Ti20Pt3Ba24GeO72 (space group P3m1)
functional: DFT-r2SCAN
volumetric mass density: 6.31 g cm⁻³
decomposition energy (negative if stable): 4 meV/atom
cohesive energy of the solid: 6.23 eV per atom

CdNi2O4 (space group I41/amd)
functional: r2SCAN+U+rVV10
volumetric mass density: 6.42 g cm⁻³
decomposition energy (negative if stable): 38 meV/atom

inverse spinel zinc orthostannate (space group P4122)
functional: DFT-r2SCAN
volumetric mass density: 6.40 g cm⁻³
decomposition energy (negative if stable): 6 meV/atom
cohesive energy of the solid: 4.21 eV per atom
measured: Zn2SnO4 (spinel, Fd-3m): density = 6.393 g/cm³ (X-ray density)

Sn2GaMg6 (space group Immm)
functional: DFT-r2SCAN
volumetric mass density: 3.41 g cm⁻³
decomposition energy (negative if stable): 21 meV/atom
cohesive energy of the solid: 2.38 eV per atom
DOS at the Fermi level: 0.29 per eV per atom